formula & space group & system & theory & work function [eV] \\
\hline
calcium tungsten nitride (Ca$_2$WN$_2$) & C2/m & (010) slab, 5.2 Å film & DFT-PBE & 2.71 \\